Calculated properties

Co(CO)3(NO) adsorbed on Al/Co-terminated CoAl(110) precovered with 4.4 H per nm², 0.91 nm² cell; r2SCAN+rVV10//rev-vdW-DF2 (remark: the same calculation in rev-vdW-DF2 missed its lab check on clean surfaces; the slab's lower magnetic state isn't used); adsorption energy E_ads (negative = bound): -3.42 eV
adsorbed SiH₃Cl on Si-terminated NbSi₂(10-12) carrying 16.3 pre-adsorbed F per nm², 1.53 nm² surface supercell; rev-vdW-DF2 (remark: this method missed its lab check on clean surfaces; the surface itself rearranges; an adsorbed state may be short-lived; it may split as it lands; the layer has a lower arrangement that the search missed; may include a further rebuilding of the surface); adsorption energy E_ads (negative = bound): -0.27 eV
adsorbed (CH₃)₂NNH₂ on Rh(111) with preadsorbed CO at 9.9 per nm², 1.01 nm² surface supercell; r2SCAN+rVV10//rev-vdW-DF2 (remark: the same calculation in rev-vdW-DF2 missed its lab check on clean surfaces; the slab's lower magnetic state isn't used); adsorption energy E_ads (negative = bound): -2.14 eV; change in adsorbate binding energy from the clean surface (positive = weakened, negative = strengthened): -0.15 eV
HCOOH adsorbed on Ru(0001) precovered with 3.1 Me-amd per nm², 1.59 nm² cell, Me-amd: N,N'-dimethylacetamidinate; optB88-vdW//rev-vdW-DF2 (remark: the same calculation in rev-vdW-DF2 missed its lab check on clean surfaces); adsorption energy E_ads (negative = bound): -0.58 eV